Simulation summary

Within SG4, the Sc-Cu-Hg compound Sc<sub>3</sub>Cu<sub>2</sub>Hg (space group P4/mmm) is found to have an energy of formation of -0.34 eV/atom.

indium aluminum antimonide (In<sub>6</sub>AlSb<sub>7</sub>) (space group R3m) (-0.75% uniaxial strain along [1-100]) was studied in r2SCAN, where its volume equals 34.3 Å³/atom.